{"formula": "MoHCp adsorbed on Mo/Si-terminated tetragonal MoSi2(110)", "xc": "rev-vdW-DF2", "shortest adsorbate-to-substrate Mo–Si bond distance [Å]": 2.37, "nearest-neighbour distance from adsorbate Mo to surface Mo [Å]": 2.68, "shortest adsorbate-to-substrate C–Mo bond distance [Å]": 2.61, "shortest adsorbate-to-substrate H–Mo bond distance [Å]": 1.88, "maximum Mo-C bond length within the adsorbate [Å]": 2.37, "r_max(C–C), adsorbate-internal bonds [Å]": 1.44}